{"compound": "MoSi2 (moly disilicide)", "space_group": "I4/mmm, no. 139", "system": "C11b structure, uniaxial strain perpendicular to (110), in-plane lattice parameters fixed", "method": "r²SCAN", "remark": "past the first instability in r2SCAN", "separation of the molybdenum–silicon neighbours most extended by the load at 12% applied tensile strain [Å]": 2.842, "separation of the molybdenum–silicon neighbours most extended by the load at 15% applied tensile strain [Å]": 2.902, "separation of the molybdenum–silicon neighbours most extended by the load at 18% applied tensile strain [Å]": 2.964, "separation of the molybdenum–silicon neighbours most extended by the load at 21% applied tensile strain [Å]": 3.025, "separation of the molybdenum–silicon neighbours most extended by the load at 24% applied tensile strain [Å]": 3.087, "separation of the molybdenum–silicon neighbours most extended by the load at 27% applied tensile strain [Å]": 3.149}